Computed values

amorphous InGaZnO4 of low density (4.75 g/cm³), O atom (neighbours Zn at 1.90 Å (which has 4 O), In at 2.03 Å (4 O), In at 2.05 Å (5 O); 2.44 Å from the defect) at an O vacancy (charge +1; the missing O was bonded to 3 In; nearest metals In at 2.2 Å, In at 2.3 Å, In at 3.0 Å, Zn at 3.2 Å and In at 3.7 Å) | HSE06 on r2SCAN geometries (remark: a learned potential made the glass; this form is never the stable one in HSE06) | site-projected s spin magnetisation (PAW sphere): 0.009 electrons | p-electron spin moment of the atom within its PAW sphere: 0.037 electrons
amorphous 1:1:2 indium-gallium-zinc oxide, In atom (neighbours O at 2.05, 2.09, 2.11, 2.14 and 2.18 Å; nearest metal Zn at 3.03 Å; 4.65 Å from the defect) at an O vacancy (charge +1; the missing O was bonded to 1 In and 2 Ga; nearest metals Ga at 1.8 Å, Ga at 1.8 Å, In at 2.3 Å, Zn at 3.1 Å and Ga at 3.4 Å) | HSE06 on r2SCAN geometries (remark: a learned potential made the glass; this form is never the stable one in HSE06) | site-projected s spin magnetisation (PAW sphere): 0.003 electrons | p-electron spin moment of the atom within its PAW sphere: 0.003 electrons | d spin density integrated over the atom's PAW sphere: 0.002 electrons
amorphous 1:3:2 indium-gallium-zinc oxide, Ga atom (neighbours O at 1.81, 1.88 and 1.90 Å; nearest metal Zn at 2.92 Å; 1.73 Å from the defect) with the most spin in its sphere at an O vacancy (charge +1; the missing O was bonded to 2 Ga and 1 Zn; nearest metals Ga at 1.7 Å, Ga at 1.8 Å, Zn at 2.0 Å, Ga at 2.7 Å and Zn at 3.4 Å) | LAK on r2SCAN geometries (remark: a learned potential made the glass; this form is never the stable one in HSE06) | site-projected s spin magnetisation (PAW sphere): 0.086 electrons | p-electron spin moment of the atom within its PAW sphere: 0.103 electrons | d spin density integrated over the atom's PAW sphere: 0.008 electrons